r²SCAN+rVV10 run on slab model of the orthorhombic Pca21 HfO2 (101) surface (free-standing, 8 cation layers), polar axis along c, 3 NH3 adsorbed on each surface per 36 Å² cell (remark: not checked against measurements; includes the effect of the field from its faces' net charge; it may have no barrier to the lower form; only metastable) finished: energy above the lowest structure found for this film = 71 meV per cation